DFT results

A neutral Ga-on-Ca antisite (next to 12 Ag and 4 Ca) in Ca3Ag8Ga (space group Cm) (36-atom cell, from the pure elements) was studied in PET-OMAD-S (machine-learned potential), where its formation energy equals 0.78 eV. Within DFT-PBEsol, a neutral Ca vacancy (V$_\text{Ca}$) in Ca$_{2}$MgGa$_{3}$Al$_{4}$ (space group P$\bar{4}$m2) (30-atom simulation cell, with respect to the elemental phases) is found to have a formation energy of 2.54 eV. Within DFT-r2SCAN, a neutral Zn vacancy (V$_\text{Zn}$) (site 1 of 3) in Cd$_{3}$Zn$_{3}$S$_{5}$Se (space group P1) (24-atom simulation cell, with respect to the elemental phases) is found to have a formation energy of 3.98 eV. Within r2SCAN+SOC, a neutral Ge self-interstitial (Ge$_\text{i}$) in MgLa$_{2}$Ni$_{4}$Ge$_{3}$ (space group P$\bar{4}$m2) (30-atom simulation cell, with respect to the elemental phases) (remark: doubtful: it includes the strain energy of another functional's geometry) is found to have a formation energy of 1.07 eV. Within r2SCAN+rVV10, a neutral Ti vacancy (V$_\text{Ti}$) in LaYTiO$_{5}$ (space group P1) (32-atom simulation cell, with respect to the elemental phases) is found to have a formation energy of 15.97 eV. Within DFT (LDA), a neutral Ga vacancy (V$_\text{Ga}$) (site 3 of 6) in Ga$_{6}$NAs$_{4}$Sb (space group Cm) (36-atom simulation cell, with respect to the elemental phases) (remark: doubtful: it includes the strain energy of another functional's geometry) is found to have a formation energy of 1.63 eV. A neutral O vacancy (V$_\text{O}$) (site 1 of 4) in TiSi$_{3}$O$_{8}$ (space group C2) (24-atom simulation cell, with respect to the elemental phases) was studied in SevenNet-0 (machine-learned potential), where its formation energy equals 5.50 eV. A neutral Ge interstitial in SnGe5 (space group P21) (24-atom cell, Sn-rich) was studied in DFT-HSE06 (remark: doubtful: it includes the strain energy of another functional's geometry), where its formation energy equals 2.13 eV. Within PET-MAD-S 1.6 (machine-learned potential), a neutral Mg-on-Al antisite (Mg$_\text{Al}$) (4-fold site) in BaMgAl$_{2}$Si (space group Imm2) (25-atom simulation cell, with respect to the elemental phases) is found to have a formation energy of -0.04 eV. Within r2SCAN+rVV10, a neutral Ni-on-Sb antisite (Ni$_\text{Sb}$) (site 2 of 3) in Nb$_{3}$Ni$_{5}$Sb$_{5}$ (space group C2) (26-atom simulation cell, with respect to the elemental phases) is found to have a formation energy of 3.94 eV. A neutral Fe vacancy (V$_\text{Fe}$) (next to 2 Co and 6 Fe) in Fe$_{8}$Co (space group I4/mmm) (Fe-rich limit, 27-atom supercell) was studied in MACE-MPA-0 (machine-learned potential), where its formation energy equals 2.12 eV. A neutral Nb vacancy (V$_\text{Nb}$) in Ta$_{3}$NbC$_{2}$N$_{2}$ (space group P3m1) (32-atom simulation cell, with respect to the elemental phases) was studied in DFT-r2SCAN, where its formation energy equals 3.21 eV. Within N12, a neutral Sn vacancy (V$_\text{Sn}$) (site 2 of 2) in Pd$_{9}$GaSn$_{2}$ (space group I4mm) (24-atom simulation cell, with respect to the elemental phases) (remark: doubtful: it includes the strain energy of another functional's geometry) is found to have a formation energy of 3.84 eV. A neutral Sn vacancy (site 2 of 2) in a sheet of NbSn3S8 (36-atom cell, from the pure elements) was studied in DFT-HSE06 (remark: doubtful: it includes the strain energy of another functional's geometry), where its formation energy equals 4.47 eV. A neutral As vacancy (V$_\text{As}$) (site 1 of 6) in ordered GaP$_{0.25}$As$_{0.75}$ (space group P3m1) (48-atom simulation cell, with respect to the elemental phases) was studied in DFT-HSE06 (remark: doubtful: it includes the strain energy of another functional's geometry), where its formation energy equals 3.76 eV. A neutral Li vacancy in NaLiMnS2 (space group P1) (30-atom cell, from the pure elements) was studied in DFT-PBEsol (remark: doubtful: it relaxed to a cell whose proportions differ from the given one's by over 8%), where its formation energy equals 2.71 eV.